Computed values

## NiAl(111) deposited on Sr3P2O8(0001)
r2SCAN+rVV10 with HSE06 band edges results
remark: this method failed a lab check: a barrier's change between two metals on one substrate
φ_Bn: 4.21 eV
φ_Bp: 3.33 eV

## Pt(110)–monolayer SnO interface
r2SCAN+rVV10 with HSE06 band edges results
remark: the sheet didn't stay whole; this method failed a lab check: a barrier's change between two contacts, against spectra
φ_Bn: 2.57 eV
φ_Bp: 1.42 eV

## NiSb(10-10) deposited on hexagonal MoTe2(0001)
r2SCAN+rVV10 with HSE06 band edges results
remark: this method failed a lab check: a barrier's change between two metals on one substrate
φ_Bn: 0.573 eV
φ_Bp: 0.636 eV

## Nb5Se4(100) deposited on GaF3(10-14)
r2SCAN+rVV10 with HSE06 band edges results
remark: this method failed a lab check: a barrier's change between two metals on one substrate
φ_Bn: 0.531 eV
φ_Bp: 7.23 eV

## Cr2AlC(0001) deposited on Ca2Si(011)
r2SCAN+rVV10 with HSE06 band edges results
remark: this method failed a lab check: a barrier's change between two metals on one substrate
φ_Bn: 0.609 eV
φ_Bp: 0.0672 eV

## Sb2Te(0001) deposited on ZnTe(111)B
r2SCAN+rVV10 with HSE06 band edges results
remark: this method failed a lab check: a barrier's change between two metals on one substrate
φ_Bn: 0.522 eV
φ_Bp: 1.51 eV

## HoAs(100) deposited on MgO(100), fit 2
r2SCAN+rVV10 with HSE06 band edges results
remark: this method failed a lab check: a barrier's change between two metals on one substrate; 4f levels left out
φ_Bn: 3.54 eV
φ_Bp: 3.15 eV

## V3Ge(111) deposited on Nd2O3(0001)
r2SCAN+rVV10 with HSE06 band edges results
remark: this method failed a lab check: a barrier's change between two metals on one substrate; 4f levels left out
φ_Bn: 1.25 eV
φ_Bp: 4.02 eV